HSE06 hybrid DFT gives the (11-20) surface of Au2Sb (space group P63/mmc) (8.3 Å film) (remark: doubtful) a density of states within about 0.2 eV of the Fermi energy of 0.419 states/eV per atom. r2SCAN meta-GGA gives the (001) surface of orthorhombic Ti5MnPt6 (space group Immm) (17.6 Å film) (remark: doubtful) a density of states within about 0.2 eV of the Fermi energy of 0.726 states/eV per atom, a spin polarisation near the Fermi level of -1.85 % and a largest atomic spin magnetic moment of 4.066 μ_B. HSEsol gives the (110) surface of orthorhombic Ni3Sn2Sb (space group Cmcm) (11.8 Å film) a density of states within about 0.2 eV of the Fermi energy of 0.399 states/eV per atom. HSE06 hybrid DFT gives the (010) surface of monoclinic Ni7Al3 (space group C2/m) (5.4 Å film) a density of states within about 0.2 eV of the Fermi energy of 0.448 states/eV per atom. r2SCAN+D3(BJ)-ATM gives the (001) surface of tetragonal ZrTiAg (space group P4/nmm) (9.3 Å film) a density of states within about 0.2 eV of the Fermi energy of 1.141 states/eV per atom. DFT (PBEsol) gives the (100) surface of tetragonal Ti2VGe2 (space group P4/mbm) (9.8 Å film) a density of states within about 0.2 eV of the Fermi energy of 0.816 states/eV per atom, a spin polarisation near the Fermi level of -13.87 % and a largest atomic spin magnetic moment of 1.123 μ_B. HSE06 hybrid DFT predicts that the (101) surface of tetragonal Pt2Ni3 (space group I4/mmm) (5.3 Å film) (remark: doubtful) has a density of states within about 0.2 eV of the Fermi energy of 0.323 states/eV per atom. DFT-LDA gives the (10-10) surface of rhombohedral CaCu2Si (space group R-3m) (4.7 Å film) a density of states within about 0.2 eV of the Fermi energy of 0.590 states/eV per atom. r2SCAN+SOC predicts that Pt5Au4 (space group I4/mmm) has a density of states within about 0.2 eV of the Fermi energy of 0.722 states/eV per atom. vdW-DF-cx gives the (110) surface of Ta3NbMo2 (space group P4/mmm) (9.1 Å film) a density of states within about 0.2 eV of the Fermi energy of 0.990 states/eV per atom. DFT (PBEsol) gives a (10-10) film of ScPtSn (about 8 Å thick, with Ni for the outermost Pt) a density of states within about 0.2 eV of the Fermi energy of 0.936 states/eV per atom. BLYP gives the (110) surface of TiTaNbIr (space group F-43m) (8.9 Å film) a density of states within about 0.2 eV of the Fermi energy of 1.128 states/eV per atom. DFT (PBEsol) gives the (001) surface of tetragonal Mg2PdSn2 (space group I4_1/amd) (19.6 Å film) a density of states within about 0.2 eV of the Fermi energy of 0.344 states/eV per atom. TM gives the (10-11) surface of Pd2Ni2Zn3 (space group R-3m) (3.5 Å film) a density of states within about 0.2 eV of the Fermi energy of 0.505 states/eV per atom. r2SCAN meta-GGA gives the (10-10) surface of YZrN2 (space group R-3m) (9.5 Å film) a density of states within about 0.2 eV of the Fermi energy of 0.350 states/eV per atom. DFT-LDA predicts that the (110) surface of CaBi (space group P4/mmm) (7.9 Å film) (remark: doubtful) has a density of states within about 0.2 eV of the Fermi energy of 0.896 states/eV per atom.